Simulation summary

HfZrGe2 in Pmc21, (010) surface, 16.0 Å film / HSE06 / mean density of states in a window of roughly ±0.2 eV centred on E$_F$: 0.475 states/eV per atom
monoclinic PdPtNi$_3$ in Pm, no. 6 / MACE-MPA-0 (machine-learned potential) / polycrystalline shear wave velocity: 2.364 km s⁻¹ / Θ$_D$ (elastic): 336.8 K
rhombohedral Ti$_3$Rh$_4$Au in R$\bar{3}$m, no. 166 / r2SCAN / mean atomic volume: 15 Å3/atom
monoclinic SrAuO$_2$ in C2/m, no. 12, neutral O monovacancy (VO) (5-fold site), 24-atom cell / HSE06 / calculated widest band gap in the vicinity of the Fermi level: 2.472 eV / calculated highest occupied to lowest unoccupied eigenvalue gap: 2.472 eV
monoclinic CoPt$_3$Ni$_2$(1 0 0) surface in C2/m, no. 12, 19.4 Å film / r2SCAN / mean nearest-neighbor separation: 2.595 Å / film thickness t from the outermost nuclear positions: 17.37 Å / minimum interatomic distance: 2.580 Å
hexagonal V$_4$ZnAlC$_2$(11$\bar{2}$0) surface in P$\bar{6}$m2, no. 187, 7.2 Å film / r2SCAN+D3(BJ) (remark: doubtful: it includes the strain energy of another functional's geometry) / E$_{surf}$: 3.3 J m-2
monoclinic YScTa$_2$Ir$_4$SbP$_3$ in Pm, no. 6 / PBEsol / formation energy per atom: -0.7 eV/atom
rhombohedral LaYBi$_2$(11$\bar{2}$0) surface in R$\bar{3}$m, no. 166, 11.3 Å film / TM / mean density of states in a window of roughly ±0.2 eV centred on E$_F$: 0.389 states/eV per atom
monoclinic Zr$_4$NiS$_8$ in C2/m, no. 12 / PET-OMat-S (machine-learned potential) / compression modulus: 53 GPa
tetragonal GaGe$_2$Bi(1 1 0) surface in I$\bar{4}$2d, no. 122, 6.4 Å film / r2SCAN+SOC / workfunction: 4.5 eV
triclinic La$_3$Al$_2$I$_2$ in P$\bar{1}$, no. 2, neutral Al monovacancy (VAl) (9-fold site), 28-atom cell / r2SCAN / mean density of states in a window of roughly ±0.4 eV centred on E$_F$: 0.726 states/eV per atom
orthorhombic ScGaAlN$_3$ in Cmc2$_1$, no. 36, Mg at the Sc position (MgSc), 1 in 4 / r2SCAN / lattice parameter a: 3.236 Å / b: 17.37 Å / cell parameter along the c axis: 5.028 Å / average distance from the dopant site to its 4 nearest neighbors: 2.097 Å / relative variation of the volume per atom: -0.892 %
BaGa in I4/mmm, (100) surface, 14.6 Å film / HSE06 / mean density of states in a window of roughly ±0.2 eV centred on E$_F$: 0.796 states/eV per atom
monoclinic Ni$_4$Au$_2$Si$_7$(0 0 1) surface in C2/m, no. 12, 14.9 Å film / r2SCAN / mean density of states in a window of roughly ±0.2 eV centred on E$_F$: 0.352 states/eV per atom
trigonal Fe$_2$CoNi$_3$(10$\bar{1}$0) surface in P$\bar{3}$m1, no. 164, 4.3 Å film / r2SCAN+SOC / net spin moment: 1.7 Bohr magnetons per atom
Ag3AsS4 in Pmn21, Bi substituting for As, 25% Bi / HSE06 / lattice parameter a: 8.008 Å / b: 7.047 Å / cell parameter along the c axis: 6.703 Å / average distance from the dopant site to its 4 nearest neighbors: 2.462 Å / relative variation of the volume per atom: 2.523 %
rhombohedral CsEuS$_2$(11$\bar{2}$0) surface in R$\bar{3}$m, no. 166, 4.1 Å film / SCAN+rVV10 / IP: 4.6 eV
V2CrCo in P4/mmm, Fe substituting for Co, 1 in 8 / PBEsol / mean density of states in a window of roughly ±0.4 eV centred on E$_F$: 0.994 states/eV per atom / spin polarization P close to the Fermi level: 14.88 % / total magnetic moment per cell: 5.714 μ_B / maximum site-projected spin moment: 0.870 μ_B
γ-TiAl, Cr at the Ti position (CrTi), 1 in 16 / PBEsol / ΔE$_{sub}$: 1.0 eV
KLi2AcBi2 in P-3m1 / r2SCAN / calculated band-gap energy: 0.9 eV
monoclinic V$_{10}$Co in C2/m, no. 12 / SevenNet-l3i5 (machine-learned potential) / compression modulus: 177 GPa
cubic CaH$_2$ in Fm$\bar{3}$m, no. 225 / r2SCAN / median photon energy of the optical transitions: 6.744 eV
Nb4AlC2As in P-6m2, neutral Nb vacancy (site 1 of 2), 32-atom cell / HSE06 / mean density of states in a window of roughly ±0.4 eV centred on E$_F$: 0.297 states/eV per atom
tetragonal Sc$_2$RuZn$_4$(1 0 0) surface in P4/nmm, no. 129, 16.7 Å film / HSE06 / mean density of states in a window of roughly ±0.2 eV centred on E$_F$: 0.159 states/eV per atom